Simulation summary

Fe5As in Cmmm, (010) surface, 17.8 Å film by DFT (LDA) (remark: doubtful: it includes the strain energy of another functional's geometry) -> surface energy per unit area 3.57 J/m2
RuNi<sub>4</sub>Ga<sub>5</sub>(110) slab in P4/mmm, No. 123, 6.2 Å film by MACE-MPA-0 (machine-learned potential) -> surface energy per unit area 1.09 J/m2
MoCo<sub>2</sub>(10-10) slab in P6<sub>3</sub>/mmc, No. 194, 12.0 Å film by DFT-HSE06 (remark: doubtful: it includes the strain energy of another functional's geometry) -> surface energy per unit area -1.46 J/m2
TiTaAl in P63/mmc, (10-10) surface, 11.8 Å film by EAM (force field) -> surface energy per unit area 1.27 J/m2
Ba<sub>2</sub>MnO<sub>4</sub>(001) slab in I4/mmm, No. 139, 13.1 Å film by HSE03 (remark: not the ground state; doubtful: it includes the strain energy of another functional's geometry) -> surface energy per unit area 0.29 J/m2
NbIrIn(10-10) slab in P-62m, No. 189, 13.3 Å film by DFT (LDA) (remark: doubtful: it includes the strain energy of another functional's geometry) -> surface energy per unit area 2.45 J/m2
BaCuSb(11-20) slab in P6<sub>3</sub>/mmc, No. 194, 6.8 Å film by DFT-PBEsol -> surface energy per unit area 0.77 J/m2
TlCdSbBr<sub>6</sub>(11-20) slab in P312, No. 149, 7.1 Å film by MACE-MPA-0+D3(BJ) (machine-learned potential) -> surface energy per unit area 0.16 J/m2
NaCrF6 in Fm-3m, (001) surface, 4.1 Å film by DFT-r2SCAN (remark: doubtful: the reference from which the result counts may be unsound) -> surface energy per unit area 0.05 J/m2
Mn3N in P-6m2, (11-20) surface, 5.1 Å film by DFT-PBEsol (remark: doubtful) -> surface energy per unit area 3.60 J/m2
Hf<sub>2</sub>Zr<sub>3</sub>Rh<sub>3</sub>(010) slab in Immm, No. 71, 11.7 Å film by DFT-r2SCAN -> surface energy per unit area 1.46 J/m2
SnTaO<sub>3</sub>(100) slab in C2, No. 5, 7.7 Å film by DFT-HSE06 (remark: doubtful: it includes the strain energy of another functional's geometry) -> surface energy per unit area 0.71 J/m2